Computed values

Compound; Symmetry; Case; Functional; Remark; Result; lab value
Sr(N3)Cl; P21/m; -; HSE06; -; computed VBM–CBM gap 5.59 eV; -
intermetallic Hf20RhAg3Sn12; P-31m; -; r²SCAN; -; atomic volume 20.9 Å³ per atom; -
HfZnGe2; P4/nmm; (001) surface; r²SCAN; on the Ge side of (001), N next to Hf, H to Ge and Hf; "ΔE‡_diss from NH3(g) (r²SCAN) 0.88 eV; r²SCAN barrier height ΔE‡ for dissociating adsorbed NH3 1.57 eV; r²SCAN transition state energy for dissociative chemisorption of NH3 0.882 eV"; -
8H-silicon carbide(10-10) slab; -; -; r²SCAN; -; E_surf 3.79 J/m^2; SiC (hexagonal, P63mc): mean surface energy 3 J/m²